First-principles data

We ran MACE-MPA-0+D3(BJ) (machine-learned potential) on trigonal ordered Na0.5Li0.5S [P3m1, No. 156] and found that its V/N is 18.5 Å3/atom.

When tetragonal CaH2GeO4 [I-42d, No. 122] is calculated with LAK, the theoretical energy band gap is 5.10 eV.